First-principles data

| Formula | Symmetry | Theory | Formation energy from the elements [eV atom⁻¹] |
|---|---|---|---|
| Na3TaSe4 | I-42m, #121 | SevenNet-0 (machine-learned potential) | -0.9 |
| BaIn2Ga2 | I4/mmm, #139 | AM05 | -0.5 |
| Ni5AsTe2 | I4/mmm, #139 | rVV10 | -0.1 |
| Ba2Ag2AsP | P-6m2, #187 | PET-MAD-S 1.6 (machine-learned potential) | -0.9 |